Task: estimate the TASK result for substitutional nitrogen (N_O) near the interface in an amorphous HfO2-on-InGa3Zn2O8 stack, both layers amorphous (2.3 Å from interface 1 in a-InGa3Zn2O8, coordinated by 2 Ga and 1 In) (remark: one site in one model; shallow levels aren't counted; includes a wider rearrangement of the stack; a more oxidized form may be more stable; its depth differs with its charge).
Answer: thermodynamically stable charge state with EF at the valence band maximum of amorphous InGa3Zn2O8 5 e and stable charge state at the CBM of amorphous InGa3Zn2O8 -1 e